Computed values

formula	symmetry	functional	remark	E<sub>form</sub> [eV atom⁻¹]
Rh<sub>3</sub>Zn<sub>2</sub>Sb (rhodium zinc antimonide)	P-3m1	WC	doubtful: it includes the strain energy of another functional's geometry	-0.42
Sn3GeO4	P1	SevenNet-0 (machine-learned potential)	doubtful: it includes the strain energy of another functional's geometry	-1.30
TaNb<sub>5</sub>W intermetallic	Cm	PET-OMAD-S (machine-learned potential)	-	-0.01
ordered Cd<sub>0.25</sub>Zn<sub>0.75</sub>Se<sub>0.125</sub>S<sub>0.625</sub>Te<sub>0.25</sub>	Cm	PET-OMat-S (machine-learned potential)	-	-0.63
Sc<sub>6</sub>CuTe<sub>2</sub> (scandium copper telluride)	P-62m	DFT-HSE06	-	-0.70
Ni<sub>3</sub>Ag<sub>6</sub>In<sub>2</sub> intermetallic	C2/m	DFT-r2SCAN	doubtful: it includes the strain energy of another functional's geometry	0.11
Ca<sub>3</sub>MgB<sub>16</sub> (calcium magnesium boride)	Pm	vdW-DF2	-	-0.28
Cs<sub>4</sub>TeHI	I4mm	DFT-r2SCAN	-	-1.15
ScPoBr	Pmmn	rVV10	-	-1.36
Zr2IrPtSi2	Pmn21	r2SCAN+rVV10+SOC	-	-1.21
Sc<sub>4</sub>SbTeS<sub>2</sub>	P2/m	LAK	doubtful: it includes the strain energy of another functional's geometry	-1.46
Hf3GaN2	P63/mmc	DFT-HSE06	-	-1.36
La<sub>2</sub>Pt<sub>2</sub>Ga<sub>3</sub>Ge<sub>3</sub> (lanthanum platinum gallium germanide)	C2	WC	doubtful: it includes the strain energy of another functional's geometry	-0.82
Ru<sub>5</sub>Pt<sub>3</sub>Al<sub>8</sub> intermetallic	Pm-3m	PET-OMat-S (machine-learned potential)	-	-0.87
La<sub>5</sub>YBi<sub>2</sub>Te<sub>4</sub> (lanthanum yttrium bismuth telluride)	C2	DFT-PBEsol	-	-1.40
LaHfAs<sub>2</sub> (lanthanum hafnium arsenide)	R-3m	DFT-PBEsol	-	-1.29